Computed values

Within DFT-r2SCAN, La2Cu2GeSn in P3m1 (on the lattice of Y2Cu2GeSn) is found to have a mean nearest-neighbour (NN) spacing of 2.700 Å and an average La-site bond length (14 nearest neighbors) of 3.196 Å.
Within r2SCAN+D3(BJ), rhombohedral GaS in R3̄m, #166 (+3.38% shear strain between [1-100] and [0001]) is found to have a mean nearest-neighbour (NN) spacing of 2.328 Å, a minimum first-shell distance around S of 2.328 Å and a maximum first-shell bond length around sulfur of 2.329 Å.
monoclinic CsI₂ in C2/m, #12 (+2.25% shear strain between [010] and [100]) was studied in DFT-r2SCAN, where its mean nearest-neighbour (NN) spacing equals 3.345 Å, its minimum first-shell distance around I equals 2.883 Å and its maximum first-shell bond length around iodine equals 3.295 Å.
Si3Ge2Sn in P3m1 (-2.4% uniaxial strain along [0001], other dimensions held) was studied in DFT-HSE06, where its mean nearest-neighbour (NN) spacing equals 2.400 Å, its minimum first-shell distance around Si equals 2.349 Å and its maximum first-shell bond length around silicon equals 2.552 Å.
Within DFT-HSE06, tetragonal ordered MgSe₀.₅Te₀.₅ in P4/mmm, #123 (+2.25% shear strain between [100] and [001]) is found to have a mean nearest-neighbour (NN) spacing of 2.848 Å, a minimum first-shell distance around Te of 2.848 Å and a maximum first-shell bond length around tellurium of 2.859 Å.
Within DFT-r2SCAN, Ba3MgAg2 in P4/mmm (on the lattice of Ca3MgAg2) is found to have a mean nearest-neighbour (NN) spacing of 3.247 Å and an average first-shell bond length around the Ba site of 3.409 Å.
Within DFT-r2SCAN, Al3AsSb2 in P3m1 (-2.4% biaxial strain in the (0001) plane, other dimensions held) is found to have a mean nearest-neighbour (NN) spacing of 2.529 Å, a minimum first-shell distance around Sb of 2.592 Å and a maximum first-shell bond length around antimony of 2.644 Å.
Within DFT-r2SCAN, monoclinic CaLaLiS₃ in C2/m, #12 (on the lattice of CaYLiS3) is found to have a mean nearest-neighbour (NN) spacing of 2.627 Å and an average La-site bond length (6 nearest neighbors) of 2.800 Å.
trigonal CdBe₇S₅Se₃ in P3m1, #156 (+1.5% biaxial strain in the (0001) plane, other dimensions held) was studied in DFT-r2SCAN, where its mean nearest-neighbour (NN) spacing equals 2.175 Å, its minimum first-shell distance around Be equals 2.092 Å and its maximum first-shell bond length around beryllium equals 2.246 Å.
CaCu2SiAs in I4mm (on the lattice of CaPd2SiAs) was studied in DFT-r2SCAN, where its mean nearest-neighbour (NN) spacing equals 2.565 Å and its average Cu-site bond length (4 nearest neighbors) equals 2.486 Å.
Within DFT-r2SCAN, CsKAs2O4 in C2 (on the lattice of CsKSb2O4) is found to have a mean nearest-neighbour (NN) spacing of 2.031 Å and an average As-site bond length (4 nearest neighbors) of 1.981 Å.
TiSiTa2C4 in P2/m (on the lattice of TiAlTa2C4) was studied in DFT-r2SCAN, where its mean nearest-neighbour (NN) spacing equals 2.153 Å and its average Si-site bond length (6 nearest neighbors) equals 2.115 Å.
Within DFT-r2SCAN, triclinic Ru₃As₇P₅ in P1, #1 (+3% uniaxial strain along [010], other dimensions held) is found to have a mean nearest-neighbour (NN) spacing of 2.327 Å, a minimum first-shell distance around P of 2.301 Å and a maximum first-shell bond length around phosphorus of 2.459 Å.
Within DFT-r2SCAN, trigonal HgCd₃S₂Te₂ in P3m1, #156 (on the lattice of HgZn3S2Te2) is found to have a mean nearest-neighbour (NN) spacing of 2.491 Å and an average Cd-site bond length (4 nearest neighbors) of 2.543 Å.
rhombohedral AgPbSeI in R3m, #160 (on the lattice of NaPbSeI) was studied in DFT-r2SCAN, where its mean nearest-neighbour (NN) spacing equals 3.014 Å and its average Ag-site bond length (6 nearest neighbors) equals 3.061 Å.
tetragonal ZrHf₂Mo in P4/mmm, #123 (on the lattice of ZrTi2Mo) was studied in DFT-r2SCAN, where its mean nearest-neighbour (NN) spacing equals 2.811 Å and its average Hf-site bond length (13 nearest neighbors) equals 2.996 Å.